Relaxed structures from a DFT study of Si on Sb's site at the Sb core of the 30° Shockley partial in AlSb (F-43m)

They can include metastable forms and reference structures, such as a clean host or a free molecule. Learned potentials proposed many of the starting structures, and made any amorphous part.

The defect in the dipole's cell (Al288Sb287Si, charge +1), relaxed in r2SCAN:
576
Lattice="23.3494 -21.4254 1.0394 22.1577 21.4254 -0.9375 0 0 17.4789" pbc="T T T"
Sb 13.61 10.249 -0.402
Al 16.15 11.128 -0.266
Al 31.294 11.147 -0.334
Sb 18.723 6.682 -0.215
Sb 26.307 6.671 -0.181
Al 21.252 7.561 -0.18
Al 28.823 7.558 -0.239
Sb 21.226 10.238 -0.197
Sb 28.789 10.23 -0.247
Al 23.751 11.124 -0.193
Sb 16.182 13.813 -0.238
Sb 23.756 13.801 -0.156
Al 18.719 14.696 -0.165
Al 26.275 14.694 -0.191
Sb 23.867 3.106 -0.091
Al 18.786 4.006 -0.14
Al 26.382 3.997 -0.117
Sb 18.793 17.377 -0.069
Sb 26.305 17.368 -0.105
Al 16.541 0.448 0.041
Al 23.995 0.433 0.041
Al 21.332 18.283 -0.048
Sb 14.091 -0.489 0.116
Al 14.124 -3.161 0.302
Al 29.271 -3.119 0.255
Sb 31.912 -7.562 0.422
Sb 34.463 -3.912 0.417
Al 11.682 -6.844 0.489
Al 34.443 -6.618 0.524
Sb 11.694 -4.223 0.478
Sb 9.136 -7.626 0.633
Al 6.651 -3.136 0.752
Al 37.022 -3.071 0.908
Sb 6.714 -0.449 0.883
Al 4.271 0.484 1.025
Sb 44.904 -0.461 1.163
Al 42.404 0.448 1.236
Sb 4.619 3.141 1.313
Sb 37.197 -0.411 1.378
Al 7.199 3.994 1.379
Sb 7.244 6.679 1.493
Al 37.579 4.081 1.616
Sb 37.622 6.742 1.661
Al 9.792 7.545 1.699
Sb 10.42 -0.66 1.804
Sb 12.436 3.063 1.818
Sb 35.074 3.252 1.814
Al 32.587 7.623 1.806
Sb 32.567 10.282 1.828
Al 12.342 11.168 1.76
Al 14.955 3.998 1.95
Sb 14.907 6.679 1.865
Sb 30.093 6.68 1.938
Sb 17.427 10.246 1.931
Al 27.531 11.121 1.945
Al 30.159 4.004 2.007
Sb 22.522 6.673 2.013
Al 17.44 7.565 1.957
Al 25.043 7.558 2.004
Sb 25.012 10.233 1.989
Al 19.959 11.128 1.985
Sb 19.977 13.809 2.024
Sb 27.525 13.793 1.977
Al 22.506 14.699 2.038
Sb 32.742 -0.456 2.12
Sb 20.069 3.114 2.067
Sb 27.652 3.107 2.071
Al 22.591 3.998 2.081
Sb 22.564 17.378 2.134
Al 25.09 18.284 2.103
Sb 25.299 -0.458 2.221
Al 12.785 0.421 2.235
Al 20.224 0.443 2.244
Al 27.812 0.434 2.183
Sb 17.716 -0.449 2.287
Sb 20.404 -18.296 2.395
Al 22.925 -17.389 2.352
Sb 22.997 -14.714 2.443
Sb 22.927 -4.013 2.376
Al 17.869 -3.122 2.404
Al 25.45 -3.13 2.382
Al 17.974 -13.802 2.508
Al 25.527 -13.824 2.451
Sb 17.978 -11.132 2.535
Sb 25.55 -11.146 2.484
Al 28.084 -10.263 2.531
Al 20.496 -10.246 2.486
Sb 20.47 -7.572 2.467
Sb 28.074 -7.583 2.502
Al 22.992 -6.688 2.45
Sb 15.37 -4.03 2.497
Sb 30.564 -4.013 2.482
Al 33.09 -3.08 2.534
Al 15.417 -6.701 2.55
Al 30.607 -6.691 2.583
Al 10.407 -3.229 2.582
Al 35.054 0.714 2.629
Sb 33.166 -11.182 2.69
Al 12.934 -10.278 2.674
Sb 12.916 -7.617 2.701
Sb 35.715 -7.558 2.74
Al 7.879 -6.739 2.83
Sb 7.897 -4.078 2.888
Al 8.201 0.432 2.946
Al 38.262 -6.705 2.976
Sb 38.325 -4.022 3.07
Al 40.886 -3.146 3.161
Sb 3.094 -0.458 3.222
Al 0.601 0.458 3.296
Sb 41.153 -0.475 3.402
Al 38.654 0.4 3.517
Sb 8.508 3.064 3.555
Sb 38.804 3.101 3.755
Al 11.079 3.903 3.933
Sb 11.074 6.611 3.914
Al 36.367 7.615 3.865
Al 33.871 4.179 4.008
Sb 33.829 6.817 3.998
Al 13.606 7.549 4.026
Sb 13.61 10.246 3.969
Al 31.309 11.146 4.032
Al 28.831 7.57 4.126
Sb 28.796 10.242 4.12
Al 16.147 11.133 4.105
Sb 16.172 13.82 4.136
Sb 16.249 3.111 4.176
Sb 31.427 3.105 4.179
Al 18.782 3.998 4.234
Al 26.384 3.998 4.249
Sb 18.719 6.675 4.157
Sb 26.316 6.673 4.186
Al 21.248 7.56 4.191
Sb 21.228 10.238 4.172
Al 23.754 11.127 4.177
Sb 23.768 13.807 4.212
Al 18.711 14.697 4.21
Al 26.291 14.701 4.177
Al 31.522 0.408 4.331
Sb 23.871 3.109 4.275
Sb 18.774 17.378 4.314
Sb 26.349 17.382 4.259
Al 21.31 18.281 4.328
Sb 21.529 -0.452 4.417
Sb 29.019 -0.462 4.413
Al 16.389 0.445 4.441
Al 24.034 0.437 4.397
Sb 24.171 -18.289 4.534
Al 26.712 -17.387 4.542
Al 19.147 -17.397 4.593
Sb 26.786 -14.71 4.64
Al 21.736 -13.821 4.635
Sb 24.26 -7.578 4.645
Sb 19.147 -4.016 4.585
Sb 26.73 -4.022 4.59
Al 21.657 -3.125 4.553
Al 29.257 -3.125 4.632
Sb 13.861 -0.469 4.552
Sb 19.217 -14.718 4.678
Al 29.33 -13.83 4.705
Sb 21.753 -11.142 4.669
Sb 29.363 -11.145 4.728
Al 16.72 -10.252 4.732
Al 24.279 -10.255 4.665
Sb 16.696 -7.584 4.72
Al 19.207 -6.689 4.654
Al 26.79 -6.698 4.673
Al 14.09 -3.136 4.671
Sb 14.213 -11.156 4.827
Al 31.903 -10.255 4.849
Sb 31.917 -7.558 4.791
Sb 34.483 -3.909 4.781
Al 11.623 -6.676 4.866
Al 34.451 -6.616 4.89
Sb 11.576 -3.98 4.868
Sb 9.129 -7.613 5.002
Al 6.72 -3.149 5.117
Sb 6.998 -0.468 5.209
Al 35.113 0.714 5.245
Al 37.064 -3.103 5.258
Al 4.468 0.452 5.361
Sb 44.827 -0.461 5.557
Al 42.327 0.451 5.643
Sb 37.431 -0.478 5.726
Sb 4.646 3.126 5.672
Al 7.208 3.995 5.732
Sb 7.252 6.68 5.85
Al 37.605 4.084 5.955
Sb 37.63 6.745 6.032
Sb 35.116 3.231 6.139
Al 9.799 7.544 6.063
Al 12.343 11.171 6.129
Sb 12.396 3.046 6.217
Sb 14.895 6.662 6.241
Al 32.58 7.632 6.209
Sb 32.565 10.289 6.211
Al 14.94 3.976 6.33
Al 30.149 4.009 6.344
Sb 30.087 6.685 6.307
Al 17.432 7.555 6.327
Sb 17.423 10.238 6.298
Al 27.529 11.113 6.316
Sb 20.076 3.115 6.435
Sb 27.643 3.108 6.441
Sb 22.525 6.673 6.382
Al 25.046 7.556 6.37
Sb 25.01 10.23 6.358
Al 19.957 11.123 6.354
Sb 19.981 13.803 6.389
Sb 27.517 13.784 6.353
Al 22.509 14.697 6.403
Sb 32.959 -0.396 6.476
Al 22.597 3.998 6.45
Sb 22.573 17.376 6.491
Al 25.099 18.288 6.458
Sb 17.75 -0.454 6.593
Sb 25.266 -0.462 6.613
Al 20.25 0.444 6.577
Al 27.768 0.434 6.584
Al 22.913 -17.388 6.725
Sb 20.388 -18.295 6.769
Sb 22.992 -14.712 6.814
Al 25.521 -13.816 6.822
Sb 20.468 -7.572 6.845
Al 22.989 -6.69 6.825
Sb 15.373 -4.035 6.838
Sb 22.923 -4.015 6.754
Sb 30.59 -3.99 6.846
Al 17.873 -3.126 6.758
Al 25.444 -3.133 6.757
Al 12.665 0.426 6.804
Al 17.98 -13.8 6.876
Sb 17.979 -11.13 6.912
Sb 25.551 -11.138 6.853
Al 28.087 -10.255 6.903
Al 20.497 -10.246 6.859
Sb 28.084 -7.573 6.871
Al 15.423 -6.707 6.905
Al 33.122 -3.046 6.891
Al 12.934 -10.283 7.009
Sb 12.919 -7.622 6.997
Al 30.619 -6.675 6.95
Sb 33.168 -11.183 7.057
Sb 35.71 -7.556 7.112
Al 7.871 -6.761 7.211
Al 10.379 -3.276 7.183
Sb 7.865 -4.101 7.3
Al 38.256 -6.701 7.358
Sb 38.307 -4.017 7.469
Al 40.865 -3.135 7.546
Sb 3.137 -0.452 7.517
Al 8.004 0.483 7.538
Al 0.638 0.459 7.612
Sb 10.371 -0.662 7.807
Sb 41.061 -0.457 7.825
Sb 8.465 3.111 7.949
Al 38.552 0.472 7.975
Sb 38.787 3.147 8.139
Al 36.362 7.624 8.232
Al 11.058 3.92 8.329
Sb 11.064 6.622 8.289
Sb 13.609 10.248 8.338
Al 33.869 4.059 8.352
Sb 33.854 6.73 8.358
Al 13.601 7.551 8.399
Al 31.294 11.144 8.406
Sb 16.27 3.113 8.546
Sb 31.392 3.134 8.538
Sb 18.725 6.684 8.526
Al 28.823 7.557 8.501
Sb 21.227 10.239 8.543
Sb 28.789 10.229 8.493
Al 16.15 11.127 8.474
Al 23.752 11.124 8.547
Sb 16.182 13.812 8.502
Al 31.606 0.47 8.619
Sb 23.867 3.106 8.649
Al 18.792 4.009 8.601
Al 26.382 3.997 8.623
Sb 26.307 6.67 8.558
Al 21.253 7.562 8.56
Sb 23.755 13.801 8.584
Al 18.72 14.696 8.575
Al 26.275 14.691 8.55
Sb 26.303 17.367 8.635
Sb 29.097 -0.451 8.747
Sb 18.795 17.377 8.671
Al 21.334 18.283 8.693
Sb 21.479 -0.451 8.802
Al 23.993 0.433 8.782
Al 16.564 0.454 8.791
Sb 24.18 -18.289 8.893
Al 26.721 -17.39 8.9
Al 21.641 -3.123 8.925
Sb 14.109 -0.485 8.884
Al 19.146 -17.392 8.972
Sb 26.79 -14.713 9
Al 21.737 -13.82 9.008
Sb 21.758 -11.142 9.039
Al 24.283 -10.254 9.037
Sb 24.267 -7.576 9.014
Al 19.192 -6.685 9.027
Al 26.797 -6.693 9.041
Sb 19.126 -4.01 8.96
Sb 26.742 -4.015 8.957
Al 14.139 -3.167 9.04
Al 29.271 -3.119 8.995
Sb 19.217 -14.714 9.051
Al 29.334 -13.839 9.07
Sb 29.363 -11.152 9.096
Al 16.707 -10.249 9.103
Sb 16.676 -7.577 9.095
Sb 14.189 -11.131 9.2
Al 31.902 -10.26 9.218
Sb 31.912 -7.563 9.162
Al 11.687 -6.861 9.237
Sb 11.707 -4.233 9.245
Sb 34.463 -3.913 9.156
Al 34.443 -6.618 9.263
Sb 9.136 -7.628 9.374
Al 6.652 -3.148 9.503
Al 37.022 -3.071 9.647
Sb 6.704 -0.456 9.658
Al 4.257 0.484 9.778
Sb 44.909 -0.461 9.903
Al 42.407 0.448 9.976
Sb 37.197 -0.411 10.117
Sb 4.614 3.142 10.055
Al 7.186 4.007 10.133
Sb 7.24 6.688 10.234
Al 37.579 4.081 10.355
Sb 37.622 6.743 10.4
Al 9.793 7.543 10.444
Al 32.587 7.624 10.546
Al 12.342 11.168 10.5
Sb 12.433 3.067 10.573
Sb 35.074 3.253 10.553
Sb 14.905 6.679 10.607
Sb 32.567 10.284 10.569
Sb 10.434 -0.672 10.732
Al 14.958 3.999 10.695
Al 30.16 4.005 10.746
Sb 30.094 6.681 10.678
Al 17.44 7.565 10.698
Al 25.043 7.557 10.744
Sb 17.426 10.245 10.672
Sb 25.011 10.232 10.729
Al 19.959 11.128 10.726
Al 27.53 11.118 10.686
Sb 27.522 13.789 10.719
Sb 20.069 3.114 10.81
Sb 27.652 3.108 10.811
Al 22.591 3.997 10.822
Sb 22.521 6.672 10.754
Sb 19.978 13.808 10.764
Al 22.506 14.699 10.779
Al 25.093 18.284 10.848
Sb 32.742 -0.456 10.859
Al 27.812 0.434 10.922
Sb 22.566 17.377 10.874
Sb 25.3 -0.458 10.96
Sb 17.71 -0.446 11.045
Al 12.82 0.439 11.018
Al 20.22 0.444 10.989
Sb 20.405 -18.297 11.134
Al 22.926 -17.39 11.092
Sb 22.927 -4.013 11.116
Al 17.867 -3.12 11.146
Al 25.45 -3.13 11.122
Sb 22.998 -14.714 11.183
Al 17.975 -13.802 11.247
Al 25.528 -13.825 11.192
Sb 25.551 -11.146 11.224
Al 20.496 -10.246 11.225
Sb 20.47 -7.573 11.207
Sb 28.074 -7.585 11.241
Al 22.992 -6.688 11.19
Sb 15.366 -4.023 11.247
Sb 30.565 -4.013 11.221
Sb 17.979 -11.132 11.275
Al 28.085 -10.265 11.272
Al 15.414 -6.697 11.292
Al 30.607 -6.691 11.322
Al 33.09 -3.08 11.273
Sb 33.166 -11.183 11.429
Al 12.933 -10.274 11.418
Al 10.411 -3.282 11.372
Al 35.054 0.715 11.368
Sb 12.913 -7.611 11.457
Sb 35.714 -7.558 11.479
Al 7.877 -6.749 11.575
Sb 7.89 -4.089 11.639
Al 38.262 -6.705 11.716
Al 8.161 0.447 11.743
Sb 38.325 -4.023 11.81
Al 40.885 -3.146 11.901
Sb 3.095 -0.459 11.977
Al 0.601 0.458 12.04
Sb 41.153 -0.475 12.14
Al 38.653 0.4 12.256
Sb 8.503 3.077 12.3
Sb 38.805 3.101 12.493
Al 36.367 7.614 12.604
Al 11.082 3.9 12.703
Al 33.871 4.179 12.747
Sb 11.072 6.608 12.657
Sb 33.83 6.817 12.738
Sb 13.609 10.245 12.71
Al 13.603 7.547 12.77
Al 16.146 11.132 12.845
Al 31.309 11.15 12.774
Sb 16.243 3.109 12.921
Sb 31.427 3.105 12.919
Sb 18.717 6.674 12.898
Sb 26.317 6.674 12.926
Al 21.247 7.558 12.932
Al 28.832 7.572 12.867
Sb 21.227 10.237 12.912
Sb 28.797 10.244 12.861
Al 23.753 11.127 12.917
Sb 16.171 13.819 12.876
Al 18.71 14.697 12.95
Al 26.292 14.702 12.921
Sb 23.872 3.109 13.015
Al 18.777 3.996 12.975
Al 26.384 3.999 12.989
Sb 23.768 13.806 12.953
Sb 26.354 17.381 13.002
Al 24.035 0.437 13.136
Al 31.522 0.408 13.07
Sb 18.773 17.377 13.054
Al 21.31 18.28 13.068
Sb 21.53 -0.453 13.157
Sb 29.02 -0.462 13.152
Al 16.361 0.442 13.199
Sb 24.172 -18.289 13.275
Al 19.147 -17.397 13.332
Al 26.713 -17.388 13.29
Sb 19.145 -4.016 13.326
Sb 26.73 -4.023 13.329
Al 21.656 -3.125 13.292
Sb 19.217 -14.718 13.417
Sb 26.787 -14.711 13.381
Al 21.736 -13.821 13.374
Sb 21.753 -11.143 13.408
Al 24.279 -10.256 13.405
Sb 24.26 -7.579 13.384
Al 19.207 -6.689 13.393
Al 26.79 -6.699 13.412
Al 14.071 -3.122 13.414
Al 29.257 -3.125 13.372
Sb 13.826 -0.453 13.358
Al 29.331 -13.832 13.454
Sb 29.363 -11.146 13.471
Al 16.72 -10.25 13.471
Sb 16.695 -7.581 13.46
Sb 31.917 -7.559 13.53
Sb 34.483 -3.909 13.52
Sb 14.214 -11.157 13.568
Al 31.903 -10.255 13.59
Al 11.618 -6.655 13.624
Al 34.451 -6.616 13.63
Sb 9.131 -7.609 13.748
Sb 11.563 -3.963 13.673
Al 6.727 -3.146 13.877
Al 37.064 -3.103 13.997
Sb 7.008 -0.472 13.998
Al 35.113 0.714 13.983
Al 4.482 0.448 14.116
Sb 44.823 -0.462 14.297
Al 42.324 0.451 14.382
Sb 4.65 3.124 14.416
Sb 37.431 -0.477 14.465
Al 7.216 3.981 14.499
Sb 7.255 6.671 14.596
Al 37.605 4.083 14.694
Sb 37.631 6.744 14.77
Al 9.799 7.544 14.806
Sb 35.116 3.231 14.878
Al 32.58 7.632 14.949
Al 12.342 11.171 14.869
Sb 12.381 3.002 14.965
Sb 14.888 6.65 14.981
Sb 30.087 6.685 15.047
Sb 17.421 10.233 15.038
Sb 32.565 10.289 14.951
Al 14.913 3.958 15.071
Al 30.149 4.009 15.084
Sb 22.525 6.674 15.121
Al 17.425 7.549 15.067
Al 25.047 7.558 15.109
Sb 25.013 10.233 15.098
Al 19.954 11.12 15.093
Al 27.532 11.121 15.056
Sb 19.979 13.801 15.128
Sb 27.527 13.793 15.094
Al 22.507 14.696 15.143
Sb 32.959 -0.396 15.215
Sb 20.076 3.115 15.175
Sb 27.644 3.108 15.181
Al 22.597 3.999 15.189
Sb 22.572 17.375 15.231
Al 25.099 18.286 15.198
Sb 17.749 -0.454 15.333
Al 20.248 0.444 15.316
Al 27.769 0.434 15.323
Sb 25.268 -0.462 15.351
Sb 20.387 -18.295 15.509
Al 22.913 -17.388 15.466
Sb 22.923 -4.015 15.492
Al 17.865 -3.127 15.497
Al 25.445 -3.133 15.496
Sb 22.992 -14.711 15.554
Al 17.98 -13.8 15.614
Al 25.521 -13.816 15.563
Sb 17.98 -11.13 15.65
Sb 25.551 -11.138 15.593
Al 28.087 -10.255 15.643
Al 20.497 -10.246 15.598
Sb 20.468 -7.572 15.583
Sb 28.084 -7.573 15.61
Al 15.421 -6.7 15.643
Al 22.989 -6.69 15.564
Sb 15.365 -4.03 15.577
Sb 30.59 -3.99 15.585
Al 33.122 -3.046 15.63
Al 12.458 0.346 15.609
Al 12.934 -10.283 15.749
Sb 12.92 -7.624 15.739
Al 30.619 -6.675 15.69
Sb 33.167 -11.183 15.796
Sb 35.71 -7.556 15.852
Al 7.879 -6.733 15.954
Sb 7.903 -4.077 16.049
Al 10.374 -3.066 15.973
Al 38.256 -6.701 16.098
Sb 38.306 -4.017 16.208
Al 40.864 -3.135 16.285
Sb 3.129 -0.453 16.257
Al 8.207 0.386 16.298
Al 0.634 0.46 16.352
Si 10.376 -0.668 16.562
Sb 41.059 -0.457 16.564
Al 38.55 0.472 16.714
Sb 8.479 3.066 16.695
Sb 38.786 3.147 16.878
Sb 11.067 6.624 17.028
Al 36.363 7.621 16.97
Al 11.048 3.923 17.057
Al 33.87 4.058 17.091
Sb 33.854 6.729 17.097
Al 13.601 7.553 17.136
Sb 16.265 3.109 17.281
Sb 31.392 3.133 17.277
Al 31.606 0.47 17.358
Sb 21.482 -0.451 17.538
Sb 29.097 -0.451 17.487
Sb 24.18 -18.289 17.633
Al 26.722 -17.391 17.64
Al 19.145 -17.391 17.711
Sb 26.791 -14.713 17.74
Al 21.736 -13.819 17.747
Sb 19.126 -4.011 17.696
Sb 26.741 -4.015 17.696
Al 21.641 -3.124 17.663
Sb 19.216 -14.714 17.79
Al 29.337 -13.841 17.811
Sb 29.363 -11.153 17.836
Sb 21.757 -11.142 17.778
Al 24.283 -10.253 17.776
Al 16.707 -10.249 17.841
Sb 16.677 -7.577 17.831
Sb 24.267 -7.576 17.753
Al 19.192 -6.686 17.765
Al 26.797 -6.692 17.78
Sb 14.19 -11.135 17.937
Al 31.901 -10.259 17.957
